vdW-DF2 run on chalcopyrite zinc germanium arsenide, at a pressure of 0.5 GPa finished: compression modulus = 47 GPa
r2SCAN run on SnSi5 in R32 finished: compression modulus = 84 GPa
PBEsol run on CaSiSeO6 in P312 finished: compression modulus = 134 GPa
MACE-MPA-0 (machine-learned potential) run on CaMg5ZnCu in C2/m finished: compression modulus = 35 GPa
MACE-MPA-0 (machine-learned potential) run on Pb3BeSSe3 in Cm finished: compression modulus = 21 GPa
MACE-MPA-0 (machine-learned potential) run on BaAlO3 in Pm-3m, in the BaInO3 lattice finished: compression modulus = 44 GPa
PET-OMat-S (machine-learned potential) run on Cd2Mg4Se3Te3 in P3m1 finished: compression modulus = 39 GPa
r2SCAN run on Mg5Ag6Ga in Immm finished: compression modulus = 74 GPa
PBEsol run on EuAuTeF in P4/nmm finished: compression modulus = 62 GPa
HSE06 run on PtAg3 in I4/mmm finished: compression modulus = 122 GPa
SevenNet-l3i5 (machine-learned potential) run on NbMn8Fe3 in P3m1 finished: compression modulus = 239 GPa
PET-MAD-S 1.6 (machine-learned potential) run on Sc2InS in R-3m finished: compression modulus = 73 GPa